Computed values

Q: What does r2SCAN give for NaGaH2 in Cmcm?
A: The formation energy per atom is -0.22 eV per atom.

Task: estimate the HSE06 result for MnSnF6 in Fm-3m, No. 225 (remark: not the ground state).
Answer: maximum spin magnetic moment on a single atom 4.480 Bohr magnetons

Q: What does SevenNet-l3i5 (machine-learned potential) give for LaPdAs in I41md, No. 109?
A: The C44 is 9.38 GPa, the Hill-averaged Poisson ratio is 0.404, the polycrystalline P-wave velocity is 3.859 km/s, the transverse wave speed cT in a polycrystalline solid is 1.546 km/s and the Debye temperature derived from elastic moduli is 183.0 K.

Q: What does rVV10 give for SnSO in P21212, No. 18 (lattice fixed to that of PbSO) (remark: without LO-TO splitting)?
A: The maximum zone-center phonon frequency (no LO-TO splitting) is 501 cm-1.